Simulation summary

Task: estimate the rev-vdW-DF2 result for the CFCO/Cu(111) adsorption system.
Answer: shortest bond from adsorbate C to surface Cu 2.02 Å, O-C bond length within the adsorbate 1.23 Å, C-C bond length within the adsorbate 1.42 Å and C-F bond length within the adsorbate 1.38 Å